DFT results

1. LuSc<sub>2</sub>F<sub>9</sub> in R-3, no. 148: B1WC (remark: doubtful: it includes the strain energy of another functional's geometry) LuF<sub>3</sub>–ScF<sub>3</sub> mixing energy (P-3m1 endmembers as reference) 3.995 meV/atom